Simulation summary

Within rev-vdW-DF2, Zn2SeTe in C2/m, monoclinic is found to have an enthalpy of formation of -0.24 eV/atom.

Within GGA-PBE, BaPbZrSnO6 in P4mm, tetragonal is found to have an enthalpy of formation of -2.33 eV/atom.